We ran WC on TaZrCN [P6₃mc, #186] (at the lattice parameters of TaNbCN) and found that its calculated E_gap is 0.00 eV.